| compound | space group | theory | result |
|---|---|---|---|
| SnI2F2 | R3, no. 146 | r2SCAN+rVV10 | calculated density 4.63 g/cm³; energy relative to competing phases -1 meV per atom; cohesive energy of the solid 3.17 eV atom⁻¹ |
| RhVO4 | P2/c, no. 13 | r2SCAN | calculated density 6.11 g/cm³; energy relative to competing phases 33 meV per atom; cohesive energy of the solid 5.40 eV atom⁻¹ |
| Rb2InH2(BH4) | P21/m, no. 11 | r2SCAN | calculated density 2.67 g/cm³; energy relative to competing phases 31 meV per atom; cohesive energy of the solid 2.75 eV atom⁻¹ |
| Cr4NiB4H | Immm, no. 71 | r2SCAN | calculated density 6.38 g/cm³; energy relative to competing phases 50 meV per atom; cohesive energy of the solid 4.86 eV atom⁻¹; density of states at the Fermi level 0.46 per eV per atom |